Computed values

Rb4SSe in P4/mmm, neutral S vacancy, 48-atom cell, from the pure elements by SevenNet-l3i5+D3(BJ) (machine-learned potential) -> formation energy 2.5 eV
Cs₂TeCl₄Br₂ in #139, V_Cs× defect, 36-atom supercell by GGA-PBEsol (remark: doubtful: the moment doesn't fit the electron count, so bands are partly filled on this k-mesh) -> net spin moment of the cell 0.725 μB, largest spin moment on one atom 0.033 μB
Pb₂CdSSe₂ in #107, Pbᵢ× defect, 30-atom supercell by r²SCAN -> calculated widest gap near the Fermi level 0.496 eV, calculated gap between filled and empty levels 0.000 eV
Na₂PtSe₂ (100) in #36, 7.4 Å thick by GGA-PBEsol -> electron affinity 3.3 eV
SrCa₃Ag₄ in #25 by r²SCAN -> lattice constant a 4.186 Å, lattice constant b 4.660 Å, lattice constant c 11.48 Å
InGaAsSb in #31, Ge_Ga defect, site fraction 1/8 by r²SCAN -> lattice constant a 4.363 Å, lattice constant b 8.705 Å, lattice constant c 6.049 Å, mean distance from the doped site to its 4 nearest neighbours 2.608 Å, change in volume per atom 0.731 %
1T-NbTe₂ in #164 by LDA -> density of states within about 0.4 eV of the Fermi level 0.622 states/eV per atom
Gd₂YZn₆Al₆ in #69 by r²SCAN -> net magnetic moment 1.0 μB per atom
rhombohedral silver fulminate (AgNCO), Ge_C defect, site fraction 1/6 by GAM (remark: doubtful: it includes the strain energy of another functional's geometry) -> substitution energy 0.6 eV
Pd3AuZn in C2/c, (001) surface, 6.8 Å film by GGA-PBEsol -> work function 5.3 eV
monoclinic Nb₆C₅ in #12, Na_Nb defect (site 1 of 2), site fraction 1/18 by SG4 (remark: doubtful: it includes the strain energy of another functional's geometry) -> substitution energy 4.2 eV
Pt2Se3Te in P3m1, neutral Se-on-Pt antisite (site 3 of 4), 36-atom cell by rVV10 -> density of states within about 0.4 eV of the Fermi level 0.335 states/eV per atom
BaMg₂S₃ (010) in #71, 12.9 Å thick by optB86b-vdW (remark: doubtful: it includes the strain energy of another functional's geometry) -> surface energy 0.6 J/m²
NbNi₂Sn in #225, V_Ni× defect, 32-atom supercell by r²SCAN -> density of states within about 0.4 eV of the Fermi level 0.603 states/eV per atom
Pd₅SnSe in #123, Sn_Pd× defect (11-fold site), 28-atom supercell by GGA-PBEsol -> density of states within about 0.4 eV of the Fermi level 0.520 states/eV per atom
Ca2LaZn2Ga2 in R-3m, (11-20) surface, 11.1 Å film by r²SCAN (remark: doubtful: the cells may differ in a second way, such as a distortion that only some of them made, so their differences needn't come from the stated change) -> work function 3.4 eV
TaNbMnB4 in Imm2 by GGA-PBEsol -> longitudinal speed of sound in a polycrystal 7.735 km/s, transverse speed of sound in a polycrystal 4.664 km/s, elastic Debye temperature 725.2 K
MgZn₅GeO₈ in #71 by MACE-MPA-0 (machine-learned potential) -> shear modulus (Hill average) 56.28 GPa, Young's modulus (Hill average) 149.4 GPa, highest zone-centre vibration of the computed cell 551.2 cm⁻¹, energy of mixing from Mg6GeO8 and Zn6GeO8 in the Fm-3m structure -0.761 meV/atom, Poisson's ratio (Hill average) 0.328, longitudinal speed of sound in a polycrystal 6.197 km/s
HfTa₄Nb₂C₇ in #12, V_Ta× defect (site 2 of 2), pure-element reservoirs, 28-atom supercell by PET-OMAD-S (machine-learned potential) -> formation energy 4.9 eV
hexagonal Ti₃Sn, Ir_Sn defect, site fraction 1/6 by r2SCAN+SOC -> substitution energy 0.0 eV
MgHgS₂ in #26 by rSCAN (remark: doubtful: it includes the strain energy of another functional's geometry) -> formation energy -0.9 eV per atom
Sc4ZrN4 in I4/m, (100) surface, 10.7 Å film by HISS (remark: doubtful: it includes the strain energy of another functional's geometry) -> surface energy 2.1 J/m²
ZrPt₂Se₅Te in #8, isolated sheet, 1 ML by r2SCAN+D3(BJ) -> formation energy -0.6 eV per atom
LuScS₂Br₂, I_Br defect (next to 2 Lu) in a sheet, site fraction 1/12 by SevenNet-0 (machine-learned potential) -> substitution energy 0.6 eV